At the DFT-r2SCAN level, Cd on the Au site in AuSrP (P6_3/mmc) (substitution level 1/8) shows an energy of substitution of 1.32 eV.
According to DFT-r2SCAN, Re substituting for Bi in MgBi2O6 (P42/mnm) (1 in 8) (remark: doubtful) has an energy of substitution of -3.79 eV.
According to DFT (LDA), W on the Ta site (site 1 of 2) in SnTa4C2As (P-6m2) (substitution level 1/16) (remark: doubtful: it includes the strain energy of another functional's geometry) has an energy of substitution of 1.47 eV.
At the PET-OMat-S (machine-learned potential) level, Ta substituting for V in VW2GeSi5 (I4mm) (1 in 4) shows an energy of substitution of 0.09 eV.
According to mBEEF, Sn on the Sb site in AlHf4C2Sb (P-6m2) (substitution level 1/4) (remark: doubtful: it includes the strain energy of another functional's geometry) has an energy of substitution of -0.07 eV.
According to DFT (LDA), Bi substituting for Sn in Cu2CdSnS3Se (Cm) (1 in 4) (remark: doubtful: it includes the strain energy of another functional's geometry) has an energy of substitution of 1.22 eV.
According to PET-OMat-S (machine-learned potential), Ge on the Si site in Ru2PuSi2 (I4/mmm) (substitution level 1/10) has an energy of substitution of 0.67 eV.
According to DFT-HSE06, Sb on the Pd site in Al2Pd (Fm-3m) (substitution level 1/16) (remark: doubtful) has an energy of substitution of 1.89 eV.
According to DFT-r2SCAN, Ir on the vanadium site in a sheet of V2PdTe6 (substitution level 1/6) (remark: doubtful: the cells may be in different spin or electronic states, so their differences needn't come from the stated change) has an energy of substitution of -1.94 eV.
At the DFT-HSE06 level, Bi substituting for Ge (next to 3 Hf and 6 Ru) in HfRuGe (Cc) (1 in 12) shows an energy of substitution of 2.18 eV.
According to DFT-PBEsol, Ru on the Co site (site 1 of 3) in Co5Hf2B4 (Fmmm) (substitution level 1/15) has an energy of substitution of 0.79 eV.
According to DFT-r2SCAN, Nb on the Zr site in ZrSiC2 (P3m1) (substitution level 1/9) (remark: doubtful) has an energy of substitution of 0.79 eV.
According to DFT-HSE06, Sb substituting for Te in RbAuTe (P63/mmc) (1 in 8) (remark: doubtful: it includes the strain energy of another functional's geometry) has an energy of substitution of 0.95 eV.
According to r²SCAN+SOC, Si substituting for Ga in Sc2Ag3Ga2 (C2/m) (1 in 8) (remark: doubtful: it includes the strain energy of another functional's geometry) has an energy of substitution of 0.03 eV.
At the DFT-PBEsol level, F on the O site in Ti3SiO (Cmcm) (substitution level 1/6) shows an energy of substitution of 2.38 eV.
At the DFT (LDA) level, S on the P site in In3P2O8 (I-43d) (substitution level 1/8) (remark: doubtful: it includes the strain energy of another functional's geometry) shows an energy of substitution of 5.37 eV.